Calculated properties

[PET-OMAD-S+D3(BJ) (machine-learned potential)] CsMg2Hg2As3 (Pmmm) (remark: without LO-TO splitting): top zone-centre optical mode = 270 cm⁻¹
[r²SCAN] HfSiC2 (Pmn21) (remark: doubtful): ΔHf = -0.34 eV atom⁻¹